{"compound": "InGaZnO4 in a low-density amorphous state at 4.75 g/cm³", "system": "O atom (bonded to 1 Ga and 2 Zn at 1.83 to 2.02 Å), pristine structure from quench run 5", "method": "r2SCAN with semicore states", "remark": "such values missed their lab check; a learned potential made the glass", "¹⁷O quadrupolar coupling constant C_Q [MHz]": 5.24}